DFT results

formula	space group	system	method	remark	result
hexagonal Ti5Si3	P6_3/mcm	vacancy-mediated migration of rhodium, on Ti's site, paired with a vacancy of Ti	PBEsol on r2SCAN geometries	not checked against measurements; activation energies built on it missed their lab check	migration barrier E_m (∥ [001]) 2.93 eV; upper bound on the migration barrier for three-dimensional diffusion 3.50 eV; highest transition-state energy among the impurity hops, referenced to the ground-state impurity–vacancy complex 2.93 eV
hexagonal Pd2Si	P-62m	Cd_i migration	PBEsol on r2SCAN geometries	not checked against measurements; the whole cell distorts, so it may depend on the cell's size; a lower path may be missing	barrier to migration parallel to the (001) plane 4.07 eV; upper bound on the migration barrier for three-dimensional diffusion 4.26 eV; solution energy at the highest saddle point, relative to bulk Cd 4.94 eV
diffusion of the pair of substitutional S and a vacancy on Si sites in bulk C54 TiSi2	-	-	PBEsol	the same calculation in r2SCAN missed its lab check	migration energy 0.99 eV
hexagonal Os	P6_3/mmc	vacancy-mediated migration of platinum, on Os's site, paired with a vacancy of Os	r²SCAN	not checked against measurements	barrier to migration parallel to the (001) plane 3.25 eV; upper bound on the migration barrier for three-dimensional diffusion 3.43 eV; highest transition-state energy among the impurity hops, referenced to the ground-state impurity–vacancy complex 2.52 eV; solute–vacancy binding enthalpy at 0 K (positive when the pair is bound) 0.43 eV
Ta2AlC	P63/mmc	Sn migration by the vacancy mechanism, on Al's site, paired with a vacancy of Al	r²SCAN	not checked against measurements; activation energies built on it missed their lab check	barrier to migration parallel to the (001) plane 0.66 eV; highest transition-state energy among the impurity hops, referenced to the ground-state impurity–vacancy complex 0.54 eV
orthorhombic IrSi	Pnma	vacancy-mediated migration of chromium, on Ir's site, paired with a vacancy of Ir, axes b < a < c	RPBE on r2SCAN geometries	not checked against measurements; activation energies built on it missed their lab check	migration barrier E_m (∥ [010]) 2.82 eV; upper bound on the migration barrier for three-dimensional diffusion 2.87 eV; highest transition-state energy among the impurity hops, referenced to the ground-state impurity–vacancy complex 2.87 eV
trigonal Ni2Al3	P-3m1	vacancy-mediated migration of indium, on Al's site, paired with a vacancy of Al	r²SCAN	not checked against measurements; an upper bound; activation energies built on it missed their lab check	barrier to migration parallel to the (001) plane 1.14 eV; upper bound on the migration barrier for three-dimensional diffusion 1.57 eV; highest transition-state energy among the impurity hops, referenced to the ground-state impurity–vacancy complex 0.57 eV
the Si vacancy on Si-terminated C11b WSi2(001)	-	ideal cut, lowest-energy termination	PBEsol	the same calculation in r2SCAN missed its lab check on pure metals' adatoms; this ideal face wouldn't be stable in equilibrium	migration barrier 1.01 eV
cubic RuSi	Pm-3m	Cr_i migration	optB86b-vdW on r2SCAN geometries	not checked against measurements; too small to resolve in some methods	barrier to long-range 3D migration 0.06 eV; interstitial migration energy E_m along a path that never takes a substitutional site 0.06 eV
ZrN	Fm-3m	Nb migration by the interstitial mechanism	PBEsol on r2SCAN geometries	not checked against measurements	barrier to long-range 3D migration 1.09 eV; solution energy at the highest saddle point, relative to bulk Nb 11.35 eV
Nb2N	P-31m	In migration by the interstitial mechanism	optB86b-vdW on r2SCAN geometries	not checked against measurements; a lower, disordered structure isn't counted	barrier to migration parallel to the (001) plane 0.50 eV; barrier to long-range 3D migration 1.96 eV; solution energy at the highest saddle point, relative to bulk In 8.99 eV; relative energy of the true interstitial configuration, referenced to the most stable configuration with the atom on a host site 0.00 eV; interstitial migration energy E_m along a path that never takes a substitutional site 0.50 eV
hexagonal TiB2	P6/mmm	Mn_i migration	optB86b-vdW on r2SCAN geometries	not checked against measurements	barrier to migration parallel to the (001) plane 0.38 eV; upper bound on the migration barrier for three-dimensional diffusion 1.98 eV
diffusion of the Al self-interstitial along the coincidence interface of NiAl(110) with O-terminated α-quartz SiO2(0001)	-	matched at 15:8 surface cells, rotated by 30°, SiO2 strained by 2.9% and 0.8%	RPBE	the same calculation in r2SCAN missed its lab check; an idealized interface	ΔE_m ([001]) 1.71 eV; ΔE_m ([1-10]) 2.00 eV
cubic NbC	Fm-3m	Ga_i migration	PBEsol on r2SCAN geometries	not checked against measurements; the ideal crystal is unstable in this method	barrier to long-range 3D migration 3.09 eV; solution energy at the highest saddle point, relative to bulk Ga 10.29 eV; relative energy of the true interstitial configuration, referenced to the most stable configuration with the atom on a host site 0.75 eV; interstitial migration energy E_m along a path that never takes a substitutional site 2.35 eV
cubic BN	F-43m	Ar_i migration, path: the lowest for long-range travel, charge 0	HSE06	not checked against measurements	migration barrier 1.19 eV
θ-Al2O3	C2/m	Pt migration by the interstitial mechanism, path: the lowest for long-range travel along one line, charge 0	r²SCAN	not checked against measurements	migration barrier 0.93 eV; migration volume (positive if pressure raises the barrier) 2.1 Å³; biaxial strain sensitivity of the activation energy for migration, (001) plane, tension positive -48 meV/%; dE_m/dε (uniaxial stress ∥ [100], tensile ε > 0) -15 meV/%